HSE06 on r2SCAN geometries run on a-InGaO (In:Ga = 1:2), O atom (bonded to 2 In and 1 Ga; to 2 In and 2 Ga without the defect; 2.48 Å from the defect) at an O vacancy holding two H (charge +2; as one H on metal and a hydroxyl; the missing O was bonded to 2 Ga; nearest metals Ga at 1.8 Å, Ga at 2.0 Å, Ga at 2.7 Å, In at 3.3 Å and In at 3.5 Å) (remark: such values missed their lab check; a learned potential made the glass) finished: quadrupole coupling C_Q of ¹⁷O = -3.61 MHz
r²SCAN run on amorphous In-Ga-Zn oxide (In:Ga:Zn = 3:1:1), O atom (bonded to 2 In, 1 Ga and 1 Zn; 3.99 Å from the defect) at an O vacancy with one H 3.9 Å away (charge +1; as H on metal; the missing O was bonded to 1 In and 3 Zn; the metals nearest to the vacant site are Zn at 2.0 Å, Zn at 2.1 Å, Zn at 2.4 Å, In at 2.5 Å and In at 3.0 Å) (remark: such values missed their lab check; a learned potential made the glass) finished: quadrupole coupling C_Q of ¹⁷O = 2.24 MHz, field-gradient asymmetry η = 0.29
HSE06 on r2SCAN geometries run on a-In–Ga–Zn–O with cation ratio In:Ga:Zn = 5:1:3, O atom (bonded to 1 In and 2 Zn; to 3 In and 1 Zn without the defect; 1.86 Å from the defect) at an O vacancy (charge +2; the missing O was bonded to 3 In and 1 Zn; nearest metals Zn at 2.1 Å, In at 2.5 Å, In at 2.6 Å, In at 2.8 Å and Zn at 3.1 Å) (remark: such values missed their lab check; a learned potential made the glass; includes a lasting rearrangement of the glass) finished: quadrupole coupling C_Q of ¹⁷O = 5.42 MHz
LAK on r2SCAN geometries run on a-GaZnO (Ga:Zn = 2:1), O atom (bonded to 1 Ga and 2 Zn; to 2 Ga and 2 Zn without the defect; 3.55 Å from the defect) at interstitial H (charge -1; as a hydroxyl; nearest metals Zn at 2.3 Å, Ga at 2.4 Å, Zn at 2.9 Å, Ga at 2.9 Å and Ga at 3.1 Å) (remark: such values missed their lab check; a learned potential made the glass; metals trap two of the electrons; includes a lasting rearrangement of the glass) finished: quadrupole coupling C_Q of ¹⁷O = -3.91 MHz